DFT results

orthorhombic Hf6MnZn5 (Immm, No. 71), (001) face, t_film = 20.5 Å by vdW-DF-cx (remark: doubtful: it includes the strain energy of another functional's geometry) → γ_surf 2.22 J m-2
hexagonal IrPd5 (P-6m2, No. 187), (11-20) face, t_film = 4.1 Å by LDA (remark: doubtful: it includes the strain energy of another functional's geometry) → γ_surf 2.48 J m-2
tetragonal Hf3Zn2 (P4/mmm, No. 123), (110) face, t_film = 6.8 Å by r2SCAN+SOC (remark: doubtful: it includes the strain energy of another functional's geometry) → γ_surf 1.89 J m-2
tetragonal Ru4PdSi5 (P4/mmm, No. 123), (110) face, t_film = 8.3 Å by PBEsol → γ_surf 1.59 J m-2
monoclinic PtPdTeSe3 (Pc, No. 7), (010) face, t_film = 6.0 Å by r2SCAN (remark: doubtful: it includes the strain energy of another functional's geometry) → γ_surf 0.62 J m-2
tetragonal Ru3RhAl4 (P4/mmm, No. 123), (110) face, t_film = 6.3 Å by r2SCAN → γ_surf 2.40 J m-2
hexagonal TbH3O3, (0001) face, t_film = 3.5 Å by r2SCAN (remark: doubtful: the run may have ended in a false, metastable or unconverged electronic or spin state) → γ_surf 0.47 J m-2
orthorhombic La3Pt3Ni (Imm2, No. 44), (100) face, t_film = 8.1 Å by r2SCAN → γ_surf 1.11 J m-2
AgCuIn2S4 (I-42m), (100) surface, 5.6 Å film by vdW-DF3-opt2 (remark: doubtful: it includes the strain energy of another functional's geometry) → γ_surf 0.67 J m-2
cubic Ba2CaTeO6 (Fm-3m, No. 225), (110) face, t_film = 5.9 Å by PBEsol → γ_surf 1.09 J m-2
Pt5NiCu4 (P4/mmm), (110) surface, 3.8 Å film by EAM (force field) → γ_surf 2.57 J m-2
orthorhombic Ba2CdP2 (Cmc21, No. 36), (100) face, t_film = 8.9 Å by PET-MAD-S 1.6 (machine-learned potential) → γ_surf 0.85 J m-2
orthorhombic Mg3Gd2Ni2 (Cmmm, No. 65), (110) face, t_film = 7.6 Å by PBEsol → γ_surf 1.15 J m-2
orthorhombic Mg2C3 (Pnnm, No. 58), (100) face, t_film = 10.5 Å by r2SCAN → γ_surf 1.52 J m-2
tetragonal HfNb2VC4 (I4/mmm, No. 139), (100) face, t_film = 4.4 Å by optPBE-vdW (remark: doubtful: it includes the strain energy of another functional's geometry) → γ_surf 1.72 J m-2
monoclinic Ag2PdO2 (C2/m, No. 12), (110) face, t_film = 11.3 Å by PBEsol → γ_surf 1.33 J m-2